DFT results

A neutral Cs vacancy (V_{Cs}) (site 2 of 2) in CsC (P31m, no. 157) (supercell of 36 atoms, under carbon-rich conditions) was studied in LDA, where its ΔE_f equals 3.45 eV.
Within r2SCAN, the (10-11) surface of Ta6Ni7 (R-3m) (4.1 Å film) is found to have an average nearest-neighbor distance of 2.446 Å, a z_max − z_min of the slab's atomic positions of 3.272 Å and a separation of the closest pair of atoms of 2.379 Å.
SrNbIr(100) surface (P4/nmm, no. 129) (t_film = 6.8 Å) was studied in PBEsol, where its vacuum work function equals 3.35 eV.
TiV5Pd3 (Fmm2, no. 42) was studied in HSE06, where its calculated band gap equals 0.00 eV.
A 2D form of Hf3Ti2S4Se6 (Cm, no. 8) (thickness 1 layer) was studied in rVV10, where its VBM depth below vacuum equals 5.64 eV.
A neutral Sr antisite on the Ca site (Sr_{Ca}) in SrCa2Al (P4/mmm, no. 123) (supercell size: 32 atoms) was studied in r2SCAN, where its mean outward relaxation of the nearest neighbours around the defect equals 0.066 Å and its maximum host-atom displacement equals 0.185 Å.
Na2AgCl3 (Immm, no. 71) was studied in r2SCAN, where its electron band mass equals 0.40 m₀.
Within HSE06, the (010) surface of GeSi2 (P21/m) (7.8 Å film, hydrogen-capped) is found to have a nucleus-to-nucleus film thickness excluding hydrogen atoms of 5.898 Å and a shortest distance between non-H atoms of 2.342 Å.
The (110) surface of BaScAuTe3 (Cmcm) (4.2 Å film) was studied in BEEF-vdW (remark: doubtful: the cells may differ in a second way, such as a distortion that only some of them made, so their differences needn't come from the stated change), where its EA equals 4.20 eV.
A (101) film of TiBi2 (about 9 Å thick, with Pb for the outermost Bi) was studied in mBEEF, where its density of electronic states g(E) within roughly 0.2 eV on either side of the Fermi level equals 0.753 states/eV per atom.
Within MACE-MPA-0 (machine-learned potential), a C-for-N substitution (C_{N}) (site 1 of 7) in Zr3Ti3NbN7 (Cm, no. 8) (on 1 of 21 sublattice sites) is found to have a substitution energy of 1.37 eV.
Within r2SCAN, the (111) surface of VRu3 (Pm-3m) (6.5 Å film) is found to have a specific surface energy of 2.50 J/m².
Within PET-OMat-S (machine-learned potential), a Ta-for-Nb substitution (Ta_{Nb}) (site 1 of 2) in TiNb3Mo4 (Pmmm, no. 47) (on 1 of 12 sublattice sites) is found to have a substitution energy of -0.16 eV.
The (001) surface of Sc2TaNbGe2 (P-4m2) (7.4 Å film) was studied in r2SCAN (remark: doubtful), where its density of electronic states g(E) within roughly 0.2 eV on either side of the Fermi level equals 0.900 states/eV per atom.
Within PBEsol, an Al-for-Cu substitution (Al_{Cu}) in B2 PdCu (on 1 of 16 sublattice sites) is found to have a density of electronic states g(E) within roughly 0.4 eV on either side of the Fermi level of 0.721 states/eV per atom.
orthorhombic RuB2(100) surface (t_film = 7.1 Å) was studied in WC, where its density of electronic states g(E) within roughly 0.2 eV on either side of the Fermi level equals 0.320 states/eV per atom.
Within optB88-vdW, an Ag-for-Au substitution (Ag_{Au}) in Ca4AuGa3 (Pmm2, no. 25) (on 1 of 4 sublattice sites) is found to have a density of electronic states g(E) within roughly 0.4 eV on either side of the Fermi level of 0.670 states/eV per atom.
A Hg-for-Cd substitution (Hg_{Cd}) (site 3 of 4) in MgCd4Zn3S8 (Pm, no. 6) (on 1 of 8 sublattice sites) was studied in r2SCAN, where its substitution energy equals 1.22 eV.
Within r2SCAN+D3(BJ), a 2D form of Pt4S2Se3Te3 (Cm, no. 8) (layer count 2) is found to have a cleavage energy E_cl of 0.54 J/m².
The (010) surface of InGa3AsSb3 (Cm) (11.0 Å film) was studied in r2SCAN, where its specific surface energy equals 0.30 J/m².
Within OFR2, a neutral native Sr interstitial (Sr_{i}) in Ba3SrPt3 (R-3, no. 148) (supercell size: 28 atoms) is found to have a density of electronic states g(E) within roughly 0.4 eV on either side of the Fermi level of 0.498 states/eV per atom.
A neutral In vacancy (V_{In}) (site 3 of 8) in In8P3As2Sb3 (Cm, no. 8) (supercell size: 48 atoms) was studied in HSE06 (remark: doubtful), where its total magnetic moment per cell equals 1 μ_B.
NbVS5 (P2_1/m, no. 11) was studied in r2SCAN+D3(BJ), where its lattice parameter a equals 8.737 Å, its b lattice parameter equals 3.313 Å and its lattice constant c equals 9.769 Å.
Within r2SCAN+SOC, TaCu2(11-20) surface (P6/mmm, no. 191) (t_film = 10.5 Å) is found to have a specific surface energy of 2.42 J/m².